First-principles data

Within DFT (PBEsol), Y2TiCu6 (P6/mmm) (remark: doubtful) is found to have a N(E) within ~0.2 eV of E$_{F}$ of 0.860 states/eV per atom.
TaW3Cu2 (Cmmm) (+3% uniaxial strain along [010], other dimensions held) was studied in MVS, where its N(E) within ~0.2 eV of E$_{F}$ equals 0.719 states/eV per atom.
Within DFT (PBEsol), Ti$_{3}$Pd$_{5}$ (P4/mmm) (ε = +2.4% along [100], all other strain components zero) is found to have a N(E) within ~0.2 eV of E$_{F}$ of 0.679 states/eV per atom, a strain-induced change in total energy of 4.915 meV/atom and a stress along the uniaxial loading direction (positive for tension) of 4.862 GPa.
Within r2SCAN meta-GGA, Ta$_{3}$Ru$_{3}$Ga$_{2}$ (R3m) is found to have a N(E) within ~0.2 eV of E$_{F}$ of 0.590 states/eV per atom.
NiPd2Sn4 (Cm) was studied in r2SCAN meta-GGA, where its N(E) within ~0.2 eV of E$_{F}$ equals 0.358 states/eV per atom.
Within DFT (PBEsol), BaRuN$_{3}$ (Cmcm) is found to have a N(E) within ~0.2 eV of E$_{F}$ of 0.328 states/eV per atom.
Within r2SCAN meta-GGA, L12 Pt$_{3}$Ag (Pm$\bar{3}$m) (-1% uniaxial strain parallel to [110]) (remark: doubtful) is found to have a N(E) within ~0.2 eV of E$_{F}$ of 0.885 states/eV per atom.
Within MS0, Hf$_{4}$AlCN$_{4}$ (I4mm) is found to have a N(E) within ~0.2 eV of E$_{F}$ of 0.193 states/eV per atom.